Simulation summary

substrate-free HfO$_{2}$ film with a thickness of 6 cation layers, cut parallel to the (100) plane of the polar Pca21 crystal, c as the polar axis, biaxial strain of +3%, no adsorbates
functional: PBEsol on r²SCAN+rVV10 geometries
remark: not checked against measurements; it may have no barrier to the lower form; only metastable
surface energy (mean of both faces, relative to the equally strained crystal): 1.5 J m-2
E$_{rel}$ (ref. bulk m-phase, P21/c, at zero strain): 556.5 meV per cation
magnitude of the vacuum-level offset between the two faces: 0.00 eV

amorphous In-Ga-Zn-O (In:Ga:Zn = 3:1:2), In atom (neighbours O at 2.12, 2.14, 2.17, 2.19, 2.25 and 2.36 Å; nearest metal Zn at 3.02 Å; 3.52 Å from the defect) at interstitial H (charge 0; as H on metal; nearest metals Zn at 1.7 Å, Zn at 1.9 Å, In at 2.7 Å, Ga at 3.1 Å and In at 3.3 Å)
functional: HSE06 on r²SCAN geometries
remark: a learned potential made the glass; the structure isn't a minimum in HSE06; this form is never the stable one in HSE06
s contribution to the local spin moment in the PAW sphere: -0.001 electrons
α minus β p-electron population in the atom's PAW sphere: -0.001 electrons
d-projected spin population within the atomic PAW sphere: 0.000 electrons

InGaZnO$_{4}$ with an amorphous structure, O atom (bonded to 1 In, 2 Ga and 1 Zn; 3.91 Å from the defect) at interstitial H (charge -1; as H on metal; nearest metals Ga at 1.9 Å, In at 1.9 Å, Ga at 3.2 Å, Ga at 3.2 Å and Ga at 3.4 Å)
functional: HSE06 on r²SCAN geometries
remark: such values missed their lab check; a learned potential made the glass; usually not the lowest form at this charge; includes a lasting rearrangement of the glass
electric quadrupole coupling constant C_Q of the O-17 nucleus: -2.26 MHz

rutile GeO2 [P42/mnm], P on O's site
functional: HSE06
remark: the host's gap may be too narrow; not checked against measurements
trap level E$_{t}$ − E$_{v}$ (3+/+): 2.63 eV
trap depth E$_{c}$ − E$_{t}$ (3+/+): 1.17 eV
trap level E$_{t}$ − E$_{v}$ (+/0): 2.64 eV
donor ionization energy (+/0): 1.16 eV
acceptor ionization energy (0/−): 3.43 eV
trap depth E$_{c}$ − E$_{t}$ (0/−): 0.37 eV

H on S's site in free-standing monolayer 2H-MoS2
functional: rev-vdW-DF2
remark: such values missed their lab check
trap level E$_{t}$ − E$_{v}$ (+/0): 0.48 eV
donor ionization energy (+/0): 1.25 eV
defect level ε(+1/0) with respect to the vacuum level: -5.68 eV
acceptor ionization energy (0/−): 1.48 eV
trap depth E$_{c}$ − E$_{t}$ (0/−): 0.24 eV
defect level ε(0/-1) with respect to the vacuum level: -4.68 eV

diamond cubic elemental silicon, substitutional B dopant adjacent to interstitial Fe ($\mathrm{B_{Si}}$–$\mathrm{Fe_{i}}$), charge 0, spin 3/2, about C3v symmetry, nucleus: Si with 4 Si at 2.35 to 2.36 Å, 4.62 Å from the atom with the most spin, mean of 3 alike
functional: HSE06
remark: the isotropic part lacks core polarization
isotropic HFCC of ²⁹Si: -3.68 MHz
silicon-29 dipolar hyperfine coupling constant (A∥ − A$_{iso}$)/2: -0.45 MHz

Al substituting for Co at the coincidence interface of Si-terminated CoSi2(111) with Ru(0001), areal solute density 1/0.86 nm⁻², commensurate 7:13 surface cells, θ = 5.2°, ε(Ru) = 2%, 2%
functional: r²SCAN
remark: this method missed its lab check; an idealized interface, with no sites tried inside the Ru; the conductor would break within itself first
Rice-Wang embrittlement energy per solute atom, signed negative for embrittlers and positive for cohesion enhancers, solute ending up on the Ru fracture surface: 0.42 eV
W$_{sep}$(segregated) − W$_{sep}$(clean), solute on the Ru free surface: 0.08 J m-2

amorphous Al$_{2}$O$_{3}$ film surface with an areal OH density of 7.2/nm², reaction O-H* + Si2H6 → O-SiH3* + SiH4, in-plane cell area 1.11 nm², pressure of the gas 10 Pa
functional: transition-state theory on HSE06-D3(BJ)//r²SCAN+rVV10
remark: not checked against measurements; one patch of a glass that a learned potential made; other bonds change too; the slab has a lower form
activation energy from the local Arrhenius slope for gaseous product desorption at 250 °C: 0.24 eV
log10 k$_{des}$ (k$_{des}$ in s⁻¹) for the gaseous product at 250 °C: 11.3

pseudomorphic Ru/Nb(100)
functional: r²SCAN+rVV10
remark: this method missed its lab check on wetting
layer 1 addition energy per atom, relative to the equilibrium bulk metal (negative: wets): -0.55 eV
per-atom energy of added monolayer 2 with the unstrained bulk metal as zero: 0.95 eV
per-atom energy of added monolayer 3 with the unstrained bulk metal as zero: 0.48 eV
areal energy cost of depositing the first monolayer from the bulk metal (negative if favorable): -0.81 J m-2
monolayer binding energy per adatom, relative to atoms in vacuum, for the first ML (> 0 if bound): 7.22 eV
energy change per atom on swapping the first monolayer with the substrate's outermost layer: 0.28 eV

Y in place of Al at the 180° domain wall on (21-30) in wurtzite AlN, an IDB* with a kink every 2½ cells, whose step moves those kinks, at -2% biaxial strain across the polar axis, charge 0, one defect per 81 Å² of wall
functional: r²SCAN on r²SCAN+rVV10 geometries
remark: not checked against measurements; a deeper place may be missing
defect binding energy at the domain wall, where positive values favour binding: 0.078 eV

t-phase (P42/nmc) HfO$_{2}$ with Ce dopants on 12.5% of cation sites filling adjacent cation planes in turn, planes normal to b in the polar phase, σ = 0, Hf$_{28}$Ce$_{4}$O$_{64}$ supercell
functional: LDA
remark: not checked against measurements
theoretical bandgap (counting any defect levels): 2.4 eV

N on O's site in amorphous In-Ga-Zn oxide (In:Ga:Zn = 1:4:1), charge +1, as N bonded to an O, with O bonded to Ga at 1.89 Å, Ga at 2.31 Å, and N bonded to Ga at 1.91 Å, Ga at 1.92 Å, Zn at 1.99 Å
functional: r²SCAN
remark: a learned potential made the glass
O–N bond length: 1.499 angstrom
ω$_{max}$ of the defect (harmonic, host fixed): 847 1/cm
net Bader charge of that oxygen atom: -0.88 e
net Bader charge of that nitrogen atom: -0.93 e